DFT results

## the reaction MoCl5* → MoCl4* + Cl* on Mo(110) precovered with 14.3 Zn per nm², 1.12 nm² cell
harmonic transition-state theory on r²SCAN+rVV10//rev-vdW-DF2 results
remark: the same calculation in rev-vdW-DF2 missed its lab check on clean surfaces' barriers; may be too fast, as any rise to the separated fragments isn't counted
log10 of the forward rate coefficient in s⁻¹ at 200 °C: 9.9
log10 of the forward rate coefficient in s⁻¹ at 300 °C: 10.4
log10 of the forward rate coefficient in s⁻¹ at 400 °C: 10.7
log10 γ at 300 °C, γ = reaction probability per gas-surface collision: 0.0

## reaction Ru(tmm)(CO)3* → Ru(CO)3* + tmm* on Ru(0001) precovered with 7.5 H per nm², 1.59 nm² cell, tmm: trimethylenemethane
harmonic transition-state theory on RPBE//rev-vdW-DF2 results
remark: an adsorbed state may be short-lived; DFT didn't follow the whole path; may be too fast, as any rise to the separated fragments isn't counted
log10 of the forward rate coefficient in s⁻¹ at 200 °C: 6.4
log10 of the forward rate coefficient in s⁻¹ at 300 °C: 7.4
log10 of the forward rate coefficient in s⁻¹ at 400 °C: 8.1